With HSE, we obtain for the AlGeO3 (10-10) surface (P-31m) (16.8 Å film) an IP of 7.48 eV.

With GGA-PBEsol, we obtain for the (001) surface of InTeS (P21/c) (13.2 Å film) an IP of 5.30 eV.

With LDA, we obtain for a sheet of Hf3ZrS2Se6 (Pm) (2 layers) an IP of 5.85 eV.

With HISS, we obtain for the (110) surface of Cd2SnO4 (Pbam) (9.7 Å film) an IP of 6.28 eV.

With vdW-DF3-opt2, we obtain for the CaSnN2 (11-20) surface (R-3m) (13.2 Å film) an IP of 4.08 eV.

Calculations on the (11-20) surface of SrZnSi (P63/mmc) (8.5 Å film) with LDA yield an IP of 3.73 eV.

With LDA, we obtain for the SnGe3 (100) surface (C2) (16.7 Å film, hydrogen-capped) an IP of 4.31 eV.

With vdW-DF2, we obtain for a 2D sheet of CaFAt (P4/nmm) (3 layers) an IP of 6.01 eV.

With GGA-PBEsol, we obtain for the TeO2 (100) surface (Fdd2) (9.7 Å film) an IP of 6.29 eV.

With HSE, we obtain for a 2D sheet of PtSe2 an IP of 6.01 eV.

With rVV10, we obtain for a 2D sheet of DySI (Pmmn) (1 layer) (remark: not the ground state) an IP of 6.38 eV.

Calculations on a (110)-oriented film of KNa2P (about 8 Å thick (on the ordered crystal's own axes)) with r²SCAN yield an IP of 3.10 eV.

Calculations on the GdZnAsO (100) surface (P4/nmm) (7.9 Å film) with HSE yield an IP of 4.00 eV.

Calculations on the BeZn3Te4 (100) surface (I-42m) (6.0 Å film) with GGA-PBEsol yield an IP of 5.19 eV.

Calculations on a 2D sheet of Pb2CdI6 (P-31m) (1 layer) with PBEsol+D3(BJ) yield an IP of 6.32 eV.

With HISS, we obtain for the (010) surface of Cd4HgS4Se (Imm2) (4.2 Å film) an IP of 6.40 eV.

With HSE, we obtain for the Pb2SeTe (110) surface (P4/nmm) (9.4 Å film) an IP of 4.70 eV.

With LDA, we obtain for the Na2PdH4 (101) surface (I4/mmm) (12.3 Å film) an IP of 5.24 eV.

With GGA-PBEsol, we obtain for the (100) surface of InAl2As3 (Pmn21) (6.2 Å film) an IP of 5.28 eV.

Calculations on the CsCdTlCl6 (11-20) surface (P312) (13.6 Å film) with r²SCAN yield an IP of 7.51 eV.

With GGA-PBEsol, we obtain for the In2AlN3 (100) surface (I-4m2) (6.7 Å film) an IP of 5.33 eV.

Calculations on a 2D sheet of Pt2STe3 with WC yield an IP of 4.73 eV.

With HSE, we obtain for the (111) surface of Rb2PdF6 (Fm-3m) (9.9 Å film) an IP of 8.64 eV.

With WC, we obtain for the CaWO4 (101) surface (I4_1/a) (4.7 Å film) an IP of 7.25 eV.

Calculations on the Pb3Sn2Se2Te3 (100) surface (C2/m) (12.7 Å film) with HSE12 yield an IP of 4.59 eV.

With GGA-PBEsol, we obtain for a (100) film of Rb2AuCuTe2 (about 8 Å thick (on the ordered crystal's own axes), with K for the outermost Rb) an IP of 3.76 eV.

With r²SCAN, we obtain for the (001) surface of RbAuBr4 (P21/c) (13.1 Å film) an IP of 6.97 eV.

Calculations on the BiSO3F (110) surface (P2_1/m) (7.6 Å film) with GGA-PBEsol yield an IP of 6.28 eV.

With r²SCAN, we obtain for the hexagonal La2O2S (11-20) surface (8.0 Å film) an IP of 4.36 eV.

Calculations on a 2D sheet of WMoS3Se with r²SCAN (remark: doubtful) yield an IP of 6.06 eV.

With rev-vdW-DF2, we obtain for the PbHfO3 (11-20) surface (R-3) (8.5 Å film) an IP of 6.17 eV.

With HSE, we obtain for the Sr2CeO4 (100) surface (Pbam) (6.1 Å film) an IP of 5.50 eV.